DFT results

According to DFT-PBEsol, the (100) surface plane of IrCoNiSi6 (Imm2) (5.7 Å film) has a specific surface energy of 1.7 J m-2.